DFT results

gas-phase proton-transfer reaction MoF6 + PH3 → Mo(PH2)F5 + HF by ωB97X-D3(BJ) → Mo-F distance (reacting bond in the first reactant) 1.82 Å, Mo-F Mayer bond order (reacting bond in the first reactant) 0.97, Hirshfeld charge on the Mo in the first reactant 1.15 e, H-P distance (reacting bond in the second reactant) 1.42 Å, H-P Mayer bond order (reacting bond in the second reactant) 0.98